Calculated properties

Crystal  Space group  Case  Functional  Remark  Result
FePt2Ni  P4/mmm  -  DFT (r2SCAN)  -  DOS within ~0.4 eV of E$_F$ 0.633 states/eV per atom; DOS spin polarization near E$_F$ -58.82 %; max. atomic spin moment m$_s$ 3.510 μ_B
ScHfZr$_6$  Amm2, No. 38  vanadium incorporated on the Hf sublattice, 1/4 substitution  DFT (r2SCAN)  -  DOS within ~0.4 eV of E$_F$ 0.934 states/eV per atom
Mg$_{14}$AgIn  P4/mmm, No. 123  point defect $\mathrm{Va_{Mg}}^{0}$ (site 5 of 5), supercell of 32 atoms  hybrid DFT (HSE06)  -  DOS within ~0.4 eV of E$_F$ 0.388 states/eV per atom
RuNiCuAl$_3$  P3m1, No. 156  point defect $\mathrm{Va_{Cu}}^{0}$, supercell of 36 atoms  DFT (r2SCAN)  -  DOS within ~0.4 eV of E$_F$ 0.438 states/eV per atom
Hf5BN4  I4/m  -  optB88-vdW  -  DOS within ~0.4 eV of E$_F$ 0.253 states/eV per atom
cubic TiAl$_3$  -  point defect $\mathrm{Si_{Al}}$, 1/48 substitution  DFT (r2SCAN)  -  DOS within ~0.4 eV of E$_F$ 0.508 states/eV per atom
La2WMoC3  Cm  B substituting for C (next to 1 Mo and 1 W), 6.67% B  DFT-PBEsol  -  DOS within ~0.4 eV of E$_F$ 0.494 states/eV per atom
Cu4Zn5  I4/mmm  Hg substituting for Zn (next to 6 Cu and 6 Zn), 1 in 15  SOGGA  -  DOS within ~0.4 eV of E$_F$ 0.237 states/eV per atom
Ta$_3$Ge$_2$  P4/mbm, No. 127  point defect $\mathrm{Va_{Ge}}^{0}$, supercell of 30 atoms  DFT-PBEsol  -  DOS within ~0.4 eV of E$_F$ 0.466 states/eV per atom
V$_2$W$_2$CN$_3$  Fmm2, No. 42  -  HSEsol  -  DOS within ~0.4 eV of E$_F$ 0.202 states/eV per atom
YCu3O4  Pm-3n  neutral Cu vacancy, 32-atom cell  hybrid DFT (HSE06)  doubtful: the average over energy may be far from the value at the Fermi level itself, and can even change the other way  DOS within ~0.4 eV of E$_F$ 0.286 states/eV per atom
Ti$_9$NbZn$_2$  P4/mmm, No. 123  point defect $\mathrm{Va_{Ti}}^{0}$ (site 2 of 4), supercell of 24 atoms  DFT (r2SCAN)  doubtful: the average over energy may be far from the value at the Fermi level itself, and can even change the other way  DOS within ~0.4 eV of E$_F$ 1.316 states/eV per atom